First-principles data

formula, space group, theory, electron effective mass [m_e]
α-La2S3, -, r²SCAN, 0.51
NbCoSr2O6, #225, "r2SCAN+U, without spin-orbit coupling, over all directions", 0.62
ordered Ga0.125Al0.875N, #8, r²SCAN, 0.31
SnPb6O8, #216, "HSE06 with spin-orbit coupling where it matters, over all directions", 0.85
Hf3GeO8, #121, "HSE06 with spin-orbit coupling where it matters, over all directions", 1.40
SnCoNb half-Heusler, -, "r2SCAN+rVV10, without spin-orbit coupling, over all directions", 1.44
Mg2CdO3, P-3m1, "HSE06 with spin-orbit coupling where it matters, over all directions", 0.34
CdLi2SiO4, #31, r²SCAN, 0.44
Zn3Sr2O5, #71, "HSE06 with spin-orbit coupling where it matters, over all directions", 0.35
MgCN2, R-3m, "r2SCAN, without spin-orbit coupling, over all directions", 0.95
Au2SiO3, #19, "r2SCAN, without spin-orbit coupling, over all directions", 1.36
TbAgTe2, P-421m, r²SCAN, 0.52
InGa3N4, Cm, "HSE06 with spin-orbit coupling where it matters, over all directions", 0.18
Al3CuAs2Se2, #115, r2SCAN+rVV10, 0.44
AlTaO4, Pbcn, "HSE06 with spin-orbit coupling where it matters, over all directions", 1.17
FeSr2SbO6, #12, r2SCAN+rVV10, 5.16
Li2CN2, I4/mmm, "r2SCAN+rVV10, without spin-orbit coupling, over all directions", 0.73
Al5CuSe8, #216, "r2SCAN, without spin-orbit coupling, over all directions", 0.19
grossite (Al4CaO7), -, "HSE06 with spin-orbit coupling where it matters, over all directions", 0.44
WMgSr2O6, #87, "HSE06 with spin-orbit coupling where it matters, over all directions", 1.45
Sn11CdBa4O16, #6, "r2SCAN, without spin-orbit coupling, over all directions", 2.86
LaCO, #12, "HSE06 with spin-orbit coupling where it matters, over all directions", 1.57
Zn2Al2O5, R3m, "r2SCAN, without spin-orbit coupling, over all directions", 0.34
PbSeO3, #11, r²SCAN, 0.56